Simulation summary

Neutral Va_Pd (next to 11 Cu and 1 Pd) in Pd3Cu13 (Amm2) (32-atom host supercell, Pd-rich regime) was studied in PBEsol, where its defect formation energy equals 1.76 eV.
Within r²SCAN, Ag_Ga in D03 Fe3Ga (Fm-3m) (substituted fraction x = 1/8) is found to have a lattice constant a of 5.823 Å, a mean distance from the doped site to its 8 nearest neighbours of 2.559 Å and a change in volume per atom of 1.490 %.
Neutral Va_Pt (4-fold site) in Ca2RhPt3Si4 (P-4m2) (calculated in a cell of 40 atoms) was studied in PBEsol, where its density of states within about 0.4 eV of the Fermi level equals 0.416 states/eV per atom.
Within PBEsol, ordered In0.5Al0.25Ga0.25P0.5As0.5 (P2) is found to have a transverse speed of sound in a polycrystal of 2.770 km/s and an elastic Debye temperature of 318.5 K.
Within r2SCAN+rVV10, a (110) slab of Ni3ZnAl2 (P4/mmm) (thickness t = 6.1 Å) is found to have a density of states within about 0.2 eV of the Fermi level of 0.411 states/eV per atom.
Within HSE06, Ir_Co (11-fold site) in Co3Ga4 (R-3m) (substituted fraction x = 1/12) is found to have a density of states within about 0.4 eV of the Fermi level of 0.445 states/eV per atom.
Within PBEsol, Ti2Co7 (Fmmm) is found to have a density of states within about 0.2 eV of the Fermi level of 1.362 states/eV per atom, a spin polarisation near the Fermi level of -52.80 %, a shear modulus (Hill average) of 72.71 GPa, a Young's modulus (Hill average) of 195.8 GPa, a largest spin moment on one atom of 1.314 μB and a Poisson's ratio (Hill average) of 0.346.
Within MS0, a neutral As-on-Co antisite (12-fold site) in CrCo5As (P4/mmm) (28-atom cell) (remark: doubtful: the cells may be in different spin or electronic states, so their differences needn't come from the stated change) is found to have a density of states within about 0.4 eV of the Fermi level of 0.704 states/eV per atom, a spin polarisation near the Fermi level of 27.49 %, a net spin moment of the cell of 10.47 μB and a largest spin moment on one atom of 1.553 μB.